DFT results

Compound & Space group & Method & Remark & Magnetization M [μ_B/atom] \\
\hline
CeSn3 & Pm-3m & r2SCAN & the magnetic order is undecided & 0.26 \\
stannite-type copper manganese tin selenide & - & HSE06 & - & 0.00 \\
KOsO3 & R-3m & r2SCAN & - & 0.00 \\
MnV$_4$O$_5$ & R$\bar{3}$m, #166 & r²SCAN+U & - & 0.00 \\
Ba2MnO2(CO3) & Pmc21 & r2SCAN & - & 0.00 \\
Na$_3$Mn$_3$SbP$_2$ & P4/nmm, #129 & r²SCAN+rVV10 & - & 0.00 \\
YOsSi & Pnma, #62 & r2SCAN & - & 0.00 \\
LiCrP2Se6 & C2 & r²SCAN+rVV10 & the magnetic order is undecided & 0.30 \\
Rb$_2$Tl$_8$S$_5$ & C2, #5 & r²SCAN+rVV10 & - & 0.00 \\
Na2NiC2 & P-3m1 & r²SCAN+rVV10 & - & 0.00 \\
AgNbSe2 & P-6m2, no. 187 & r²SCAN+rVV10 & - & 0.00 \\
indium monoselenide (InSe) & I4/mmm, #139 & r2SCAN & - & 0.00 \\
Ni9Sn & P-3m1 & r2SCAN & the magnetic order is undecided & 0.00 \\
NaH$_2$Cl & P6$_3$/mmc, #194 & r2SCAN & - & 0.00 \\
La$_2$Mg$_3$Bi$_4$ & P$\bar{3}$m1, #164 & PBE & - & 0.00 \\
CsGaTe2 & I-42d & r2SCAN & - & 0.00 \\